Simulation summary

Within r2SCAN, pentaniobium trisilicide in I4/mcm, tetragonal is found to have a magnetization M of 0.00 μB per atom. Within r2SCAN, WSrN₂(11-23) in P6₃/mmc, hexagonal is found to have a surface energy of 1.13 J/m^2. Cu₁₆Se₃S₅ in Pm, monoclinic was studied in HSE06, where its calculated energy band gap equals 0.59 eV. The (100) surface of Mg2ZnBeSe4 in I-4 was studied in r2SCAN, where its surface energy equals 0.87 J/m^2. Within r2SCAN+U, WInO₄ in Cmmm, orthorhombic is found to have a density of 8.29 g/cm3 and an E_compound − E_competing phases of -34 meV per atom. AcTeBr in Pnma, orthorhombic was studied in r2SCAN, where its magnetization M equals 0.00 μB per atom. Within r2SCAN, WHf₁₅O₃₂(001) in P1, triclinic is found to have a surface energy of 1.59 J/m^2. A neutral N monovacancy in Cr₃Mg₂N₅ in P6₃/mmc, hexagonal was studied in r2SCAN, where its change in total cell magnetization due to one vacancy equals 0.00 Bohr magnetons.